An O atom (bonded to 1 In, 1 Ga and 1 Zn; 3.80 Å from the defect) at an O vacancy holding two H (charge +2; as one H on metal and a hydroxyl; the missing O was bonded to 1 In and 3 Zn; nearest metals Zn at 1.9 Å, In at 1.9 Å, Zn at 2.0 Å, Zn at 3.1 Å and Zn at 3.2 Å) in InGaZnO4 in a low-density amorphous state at 4.75 g/cm³ was studied in r²SCAN (remark: not checked against measurements; a learned potential made the glass; without the cell's charged background, about 0.2 eV higher per unit of positive charge; with the core hole its sign may differ), where its initial-state chemical shift of the O 1s binding energy from its mean in the defect-free film equals 0.37 eV and its initial-state contribution to the O 1s binding energy shift, referenced to the same atom with no defect present equals -0.11 eV.
SiHN(CH3)2(ads) → N(CH3)2(ads) + SiH(ads) on CoSi2(111) with Si termination was studied in harmonic transition-state theory on rev-vdW-DF2 (remark: this method missed its lab check on barriers), where its decadic logarithm of the forward rate coefficient in s⁻¹ at 200 °C equals 8.5, its decadic logarithm of the forward rate coefficient in s⁻¹ at 300 °C equals 9.3, its decadic logarithm of the forward rate coefficient in s⁻¹ at 400 °C equals 9.9 and its log10 of the site-normalized backward rate constant in s⁻¹ at unit coverages, 300 °C equals 9.8.
a substrate-free Hf0.5Zr0.5O2 film with a thickness of 6 cation layers, cut parallel to the (001) plane of the polar Pca21 crystal (c-axis polarization, alternating hafnium and zirconium planes, uptake of 1 NH2⁻ per 26 Å² on the positive face and as many H⁺ on the negative face) was studied in r2SCAN+rVV10 (remark: not checked against measurements; sensitive to the arrangement of H), where its vacuum level difference between the polar faces (positive minus negative) equals -1.24 eV.
Within r2SCAN + T-matrix and Boltzmann transport, Pt on C's site in 3C-SiC [F-43m] (charge +1, 1 unpaired electron, no free-carrier scattering, 1e20 defects/cm³, 300 K, relaxation-time approximation) (remark: this method missed its lab check on dopants that give free carriers; the defect's scattering is probably a little low; leaves out scattering by the defect's spin or reorientation) is found to have a frequency up to which the spectral thermal conductivity integrates to 50% of κ_lat of 5.9 THz and a phonon mean free path ℓ at which the normalised accumulated κ is 50% of 110 nm.
a free-standing (101) film of 6 cation layers cut from tetragonal (P42/nmc) HfO2 (indexed on a 3.6 × 3.6 × 5.2 Å cell, 1×2 cell, bare, doped with 1 Si for Hf per 89 Å² cell, dopants in the outermost cation layer) was studied in PBEsol on r2SCAN+rVV10 geometries (remark: the same calculation in r2SCAN+rVV10 missed its lab check; the doped film is only metastable), where its segregation energy E_seg with respect to the middle of the film (negative values favor segregation) equals -0.208 eV per Si.
Within r2SCAN+rVV10 on r2SCAN geometries, amorphous Si3N4 with one added Bi atom (charge state -1, E_F at midgap, averaged over the lowest-energy site of each cell) (remark: not checked against measurements; a learned potential made the glass; the guest binds to a flaw of the glass in some cells) is found to have a solution energy with bulk bismuth as the reference state of 3.82 eV and a solution energy relative to an isolated Bi atom of 1.28 eV.
Within r2SCAN + Landauer transport, the Σ43 (335)[1-10] symmetric tilt grain boundary in CsCl-type RhAl (remark: this method missed its lab check on pure metals' clean boundaries; may not be converged) is found to have a RA product of 2.68 fΩ m², a 1 − T̄ (T̄ = mean electron transmission probability) of 53.1 % and an area-normalised Landauer conductance, G/A of 0.1981 ×10¹⁵ S/m².
Within LAK on r2SCAN geometries, an O atom (bonded to 1 In and 3 Zn; 3.73 Å from the defect) at an O vacancy holding one H (charge +1; as H on metal; the missing O was bonded to 1 In, 1 Ga and 2 Zn; nearest metals Ga at 1.9 Å, Zn at 2.0 Å, Zn at 2.4 Å, In at 2.8 Å and Zn at 3.6 Å) in amorphous 1:3:6 indium-gallium-zinc oxide (remark: such values missed their lab check; a learned potential made the glass) is found to have a ¹⁷O quadrupolar coupling constant C_Q of -2.50 MHz.
Sr-substituted polar orthorhombic ZrO2 with Sr on 6.25% of cation sites and 3.12% of the O sites vacant to compensate it (film orientation (001), biaxial strain -2%, alloy model: one Zr30Sr2O62 SQS, domain state: single, tensor axes: 1 = long axis, 3 = P direction from the fluorite reference) was studied in LDA (remark: not checked against measurements; functionals disagree widely), where its e33 piezoelectric coefficient equals -1.44 C m⁻².
Within HSE06+D3(BJ)//r2SCAN+rVV10, Cu_4/SiO2(101) (α-cristobalite, 4.9 NH2 nm⁻²) (most stable cluster geometry obtained, surface reaction not included) (remark: the same calculation in r2SCAN+rVV10 missed its lab check; may include a change of the surface itself; the surface is metastable, as it has a lower form; the flat form isn't level) is found to have a binding energy per atom relative to isolated adatoms (positive = bound) of 1.20 eV, a mean adsorption energy per atom relative to free atoms (positive = exothermic) of 1.92 eV and a binding energy relative to separate adsorbed clusters of 2 and 2 atoms (positive if bound) of 0.89 eV.
Within ωB97X-D3(BJ), gaseous HfCp2Cl2 (name: dichlorobis(cyclopentadienyl)hafnium) is found to have a zero-point energy of 4.736 eV.
the aqueous cleavage of the Ge-H bond of GeH2(SiH3)-H (a cluster model of SiGe) by F⁻ (3 further explicit waters, etchant at 1 mol/L, direct path with no adduct) was studied in r2SCAN-D4/SMD//B3LYP-D4 (remark: this method missed its lab check; ωB97M-V's barriers for Ge and SiGe are far above those from measured etch rates), where its Gibbs free energy of activation ΔG‡ at 25 °C for the greatest climb from the reactants or any previously reached minimum equals 162.6 kJ/mol and its log10 of the per-bond transition state theory rate in s⁻¹ at 25 °C in 1 M etchant equals -15.7.
Within PBE0-D3(BJ)/SMD//B3LYP-D4 with no outer waters, the aqueous conversion of [Ta(C2H3O2)(OH)4(H2O)] (octahedral, singlet, ligand bound by 1 carboxyl O) to [Ta(C2H3O2)(OH)4] (octahedral, singlet, ligand bound by 2 carboxyl O) (balanced by liquid water; ligand, in any protonation state: acetate) (remark: not checked against measurements) is found to have a standard Gibbs energy change (ΔG°, 25 °C) of 9.2 kJ/mol.
Within r2SCAN+rVV10, the reaction RuCpEt(CO)2 → Ru(C5H5)Et(CO)* + CO (RuCpEt(CO)2 = dicarbonyl(cyclopentadienyl)(ethyl)ruthenium) at a full inhibitor layer of acetylacetone (enol) (bound by Hacac + NH2* → C5H7O2* + NH3; 3.4 per nm²) on amorphous Si3N4 surface with 4.3 NH2 nm⁻² and 4.3 NH nm⁻² (A = 1.16 nm² per cell) (remark: not checked against measurements; a structure isn't fully relaxed; from a constrained structure, not a true saddle; its edge-sharing tetrahedra may be unusually reactive; one patch of a glass that a learned potential made; the slab has a lower form) is found to have a saddle-point energy relative to the isolated reactants of 6.90 eV, an E_TS − E_IS, with the adsorbed state as initial state (IS) of 7.57 eV and an inhibitor-induced shift in transition-state energy (inhibited minus uninhibited surface, each at its best site) of 5.50 eV.
An In atom (bonded to 5 O; 2.58 Å from the defect) at interstitial H (charge +1; as a hydroxyl; nearest metals Zn at 2.3 Å, In at 2.6 Å, In at 2.8 Å, In at 2.9 Å and Zn at 3.2 Å) in indium zinc oxide (amorphous, 1 In per 2 Zn) was studied in HSE06 on r2SCAN geometries (remark: such values missed their lab check, which had only other elements; a learned potential made the glass), where its nuclear quadrupole interaction constant C_Q(¹¹⁵In) equals 214 MHz.
the surface reaction C5H5* → cyclo[CCHCHCHCH]* + H* on Al3Ti(110) (Al termination) was studied in harmonic transition-state theory on optB88-vdW//rev-vdW-DF2 (remark: the same calculation in rev-vdW-DF2 missed its lab check on barriers), where its decadic logarithm of the forward rate coefficient in s⁻¹ at 200 °C equals 2.7, its decadic logarithm of the forward rate coefficient in s⁻¹ at 300 °C equals 4.4, its decadic logarithm of the forward rate coefficient in s⁻¹ at 400 °C equals 5.6 and its log10 of the site-normalized backward rate constant in s⁻¹ at unit coverages, 300 °C equals 8.0.